{"formula": "hydroxylated monoclinic HfO2 (001) facet with 7.6 μ-OH groups per nm²", "case": "surface Hf atom (bonded to 6 O, and to 2 F of the adsorbate; 1.3 Å below the adsorbate-free surface's top heavy atom) beside reacted XeF2 (split into Xe (with no bond to the surface) and 2 × F (on Hf)), at a coverage of 0.95/nm²", "xc": "PBEsol ΔSCF on r2SCAN+rVV10 geometries", "remark": "its lab check passed, but had no case like this; other products may be lower; less sure for a transition metal in a compound", "core-level Hf 4f7/2 binding-energy shift (relative to the substrate's own line) [eV]": 0.44}
{"formula": "hydroxylated monoclinic ZrO2(-111), with 4.5 bridging OH per nm²", "case": "Hf atom (bonded to 4 I, and to 2 O of the surface) of intact adsorbed HfI4, coverage 0.75 per nm²", "xc": "HSE06 ΔSCF on r2SCAN+rVV10 geometries", "remark": "not checked against measurements; a bond of the surface opens; less sure for a transition metal in a compound", "core-level Hf 4f7/2 binding-energy shift (relative to Hf bonded to 4 I in gaseous HfI4) [eV]": -1.97}
{"formula": "amorphous Si3N4 surface bearing 4.3 F nm⁻² and 4.3 NH nm⁻²", "case": "Hf atom (bonded to 4 Cl, and to N of the surface) of intact adsorbed HfCl4, at a coverage of 0.86/nm²", "xc": "PBEsol ΔSCF on r2SCAN+rVV10 geometries", "remark": "not checked against measurements; one small patch, and a learned potential made the glass; the surface is metastable, as it has a lower form; less sure for a transition metal in a compound", "core-level Hf 4f7/2 binding-energy shift (relative to Hf bonded to 4 Cl in gaseous HfCl4) [eV]": -2.00}
{"formula": "Ge(100)-2×1 surface saturated with H–Ge–Ge–OH dimers, all oriented the same way within a row", "case": "Hf atom (in C8H25HfN4; bonded to 4 N, and to 2 O of the surface) of reacted Hf(NMe2)4 (turned into C8H26HfN4O (with H2O from the slab, on Ge and O)), at a coverage of 0.78/nm²", "xc": "HSE06 ΔSCF on r2SCAN+rVV10 geometries", "remark": "not checked against measurements; other products may be lower; less sure for a transition metal in a compound", "core-level Hf 4f7/2 binding-energy shift (relative to Hf bonded to 4 N in gaseous Hf(NMe2)4) [eV]": -0.23}